Calculated properties

compound  space group  system  theory  remark  substitution energy [eV]
B2 NiAl  Pm-3m  Zn_Al defect, sublattice concentration 1/16  DFT (PBE)  doubtful: it includes the strain energy of another functional's geometry  0.8